HSE06 hybrid DFT predicts that Co3PtNi2 (P2/m) (+2.25% uniaxial strain along [010]) has a magnetization M of 1.4 μB/atom.

HSE06 hybrid DFT gives the lithium chromium fluoride Li2CrF4 (C2/m, No. 12) a magnetization M of 0.0 μB/atom.

rev-vdW-DF2 gives the tungsten vanadium tin telluride W2VSnTe8 (P3m1, No. 156) a magnetization M of 0.1 μB/atom.

HSE06 hybrid DFT predicts that wolframite-type manganese(II) molybdate (P2/c, No. 13) (same cell size and shape as MgMoO4) has a magnetization M of 0.8 μB/atom.

WC gives MoAsF6 (R-3, No. 148) a magnetization M of 0.4 μB/atom.

r2SCAN+SOC gives intermetallic TaFeNi2 (P4/mmm, No. 123) a magnetization M of 0.2 μB/atom.

vdW-DF2 predicts that VHf2S2Se4 (Cm, No. 8) (+2% (001) biaxial strain) has a magnetization M of 0.1 μB/atom.

GGA-PBEsol predicts that intermetallic Mn2CoFe3 (Cmmm, No. 65) has a magnetization M of 0.1 μB/atom.

r2SCAN meta-GGA gives intermetallic Zr6TiV3Ag2 (I4mm, No. 107) (remark: doubtful) a magnetization M of 0.4 μB/atom.

DFT-LDA predicts that the cerium scandium silicide CeScSi (I4/mmm, No. 139) has a magnetization M of 0.2 μB/atom.

PBEsol+SOC predicts that rutile vanadium(IV) oxide (P4_2/mnm, No. 136) has a magnetization M of 0.3 μB/atom.

GGA-PBEsol gives the calcium ruthenium tantalum oxide Ca2RuTaO6 (C2/m, No. 12) a magnetization M of 0.1 μB/atom.

OFR2 predicts that intermetallic CoPt2Pd (P4/mmm, No. 123) (parallel spin alignment) has a magnetization M of 0.7 μB/atom.

DFT-LDA predicts that Sn2VS5Se (P3m1, No. 156) has a magnetization M of 0.1 μB/atom.

GGA-PBEsol gives Fe2Na2OSe2 (I4/mmm, No. 139) (spin spiral, turn angle 90°) a magnetization M of 0.0 μB/atom.

GGA-PBEsol gives Cu3SeF8 (C222, No. 21) (same cell size and shape as Cu3TeF8) a magnetization M of 0.1 μB/atom.

GGA-PBEsol predicts that intermetallic MnCoFe2 (P4/mmm, No. 123) (uniaxially strained by +1.5% along [001]) has a magnetization M of 1.8 μB/atom.

LDA+SOC gives NiAs-type chromium monosulfide (same cell size and shape as NbS) a magnetization M of 1.3 μB/atom.

rev-vdW-DF2+SOC gives the iron cobalt aluminum carbide Fe2CoAlC (P4/mmm, No. 123) (under 1.5 GPa pressure) a magnetization M of 0.3 μB/atom.

HSE06 hybrid DFT predicts that the niobium manganese telluride Nb2MnTe4 (C2/m, No. 12) (parallel spin alignment) has a magnetization M of 0.7 μB/atom.

GGA-PBEsol predicts that Tl2MnSiTe4 (I-42m) has a magnetization M of 0.0 μB/atom.

GGA-PBEsol gives diiron nitride (Fe2N) (Pbcn, No. 60) a magnetization M of 0.9 μB/atom. Experimentally, it has a saturation moment per atom of 0.033 μB (ζ, 0 K).

r2SCAN-L predicts that intermetallic Cr4Fe (I4/m, No. 87) has a magnetization M of 0.4 μB/atom.

BEEF-vdW predicts that intermetallic Co4PdNi (Cm, No. 8) has a magnetization M of 1.3 μB/atom.